Crystal  Space group  Case  Method  Remark  Result
In2C3N6  R32  -  SCAN+rVV10  -  hole mass (harmonic mean over directions) 1.626 m_e
rhombohedral CrMo3Ru2  R-3m  -1.2% biaxial strain in the (11-20) plane  r2SCAN+SOC  -  density of states within about 0.2 eV of the Fermi level 0.625 states/eV per atom; energy relative to the unstrained cell 6.220 meV/atom; mean in-plane stress, positive in tension -5.705 GPa
PbGe  Imm2  -  r²SCAN  -  density 7.330 g/cm³; mean distance to the nearest neighbour 2.618 Å; lattice constant a 4.479 Å; lattice constant b 14.59 Å; lattice constant c 7.759 Å; mean distance from the Pb site to its 4 nearest neighbours 2.830 Å
BrCl  Cmcm  -0.5% biaxial strain in the (100) plane  TASK  -  calculated band gap 2.5 eV
monoclinic KRbSrZn2Se4  Cm  -  optB88-vdW  -  calculated smallest direct gap 1.570 eV
orthorhombic Cd3MoN4  Pmn2_1  -  GGA-PBEsol  doubtful  hole mass (harmonic mean over directions) 1.309 m_e
AlB2  P6/mmm  -  GGA-PBEsol  -  density of states within about 0.4 eV of the Fermi level 0.125 states/eV per atom; Drude plasma energy (mean over directions) 9.069 eV; Drude plasma energy (in the basal plane) 8.408 eV; Drude plasma energy (along c) 10.26 eV; resistivity times mean free path, ρλ (mean over directions) 8.946 10⁻¹⁶ Ω m²; resistivity times mean free path, ρλ (in the basal plane) 10.69 10⁻¹⁶ Ω m²
In2Ga3As2Sb3  Imm2  -  r²SCAN  -  lattice constant a 4.329 Å; lattice constant b 4.330 Å; lattice constant c 30.64 Å; density 5.517 g/cm³; mean distance to the nearest neighbour 2.617 Å
cubic Ru2Si  Fm-3m  at 12 GPa  MS1  -  volume 14 Å³/atom
orthorhombic Mg3HfZr2Ir3Al3  Imm2  -  HSE  -  mean distance from Hf to its 8 nearest neighbours 2.767 Å
tetragonal BaCaAg2Te2F2  P4mm  on the lattice of BaSrAg2Te2F2  GGA-PBEsol  without LO-TO splitting  highest zone-center phonon 239 cm-1
monoclinic Sr2ZnCdO2Se2  Cm  -  r²SCAN  -  density 5.043 g/cm³; mean distance to the nearest neighbour 2.252 Å; lattice constant a 13.99 Å; lattice constant b 4.098 Å; lattice constant c 6.242 Å; β of the conventional cell 92.06 °
orthorhombic FrPdO2  Cmcm  -  GGA-PBEsol  -  density of states within about 0.2 eV of the Fermi level 0.713 states/eV per atom
orthorhombic Mg3HgTe4  Cmmm  -  GGA-PBEsol  -  density of states within about 0.2 eV of the Fermi level 0.321 states/eV per atom
trigonal Sr2CN2F2  P-3m1  +1% uniaxial strain along [1-100]  SevenNet-l3i5 (machine-learned potential)  -  lowest optical phonon at the zone centre (negative if imaginary) 71.98 cm⁻¹
trigonal KCdSbBr6  P312  -  GGA-PBEsol  -  elastic constant C44 5.07 GPa; highest zone-centre vibration of the computed cell 175.8 cm⁻¹; Poisson's ratio (Hill average) 0.331; longitudinal speed of sound in a polycrystal 2.184 km/s; transverse speed of sound in a polycrystal 1.098 km/s; elastic Debye temperature 111.9 K